With GGA-PBE, we obtain for InScO<sub>3</sub> (space group R-3c) a m<sub>h</sub>* (harmonic average over directions) of 0.780 m_0, a G<sub>VRH</sub> of 57.20 GPa, a Hill-averaged Young's modulus of 151.2 GPa, an elastic stiffness coefficient c<sub>11</sub> of 259.8 GPa and an elastic stiffness coefficient c<sub>12</sub> of 161.3 GPa. Calculations on Pb<sub>2</sub>Cs<sub>2</sub>Cl<sub>3</sub>Br<sub>3</sub> (space group P-4m2) with rSCAN yield a m<sub>h</sub>* (harmonic average over directions) of 0.214 m_0. Calculations on TiZrHf<sub>2</sub>S<sub>8</sub> (space group P-42m) (at 2.5 GPa) with LDA (remark: doubtful) yield a m<sub>h</sub>* (harmonic average over directions) of 0.731 m_0. Calculations on CdCaI<sub>4</sub> (space group C2/m) with PBE+D3(BJ) (remark: doubtful) yield a m<sub>h</sub>* (harmonic average over directions) of 0.673 m_0. Calculations on Ti<sub>2</sub>HfBa<sub>3</sub>O<sub>9</sub> (space group P4/mmm) (+2% uniaxial strain along [001], other dimensions held) with GGA-PBE yield a m<sub>h</sub>* (harmonic average over directions) of 1.822 m_0, a strain energy E<sub>s</sub> of 4.384 meV atom⁻¹ and a σ<sub>uniaxial</sub> (tensile > 0) of 5.333 GPa. Calculations on Sn<sub>2</sub>Rb<sub>2</sub>O<sub>3</sub> (space group R-3m) (-0.5% biaxial strain in the (0001) plane) with GGA-PBE (remark: doubtful: the differences between the cells may be largely numerical noise or rounding) yield a m<sub>h</sub>* (harmonic average over directions) of 0.249 m_0. Calculations on Pb<sub>5</sub>S<sub>2</sub>Se<sub>3</sub> (space group R-3m) with GGA-PBE (remark: doubtful) yield a m<sub>h</sub>* (harmonic average over directions) of 0.139 m_0. With GGA-PBEsol, we obtain for Ga<sub>3</sub>Sc<sub>2</sub>YN<sub>6</sub> (space group Cm) (on the lattice of YSc2In3N6) a m<sub>h</sub>* (harmonic average over directions) of 0.639 m_0.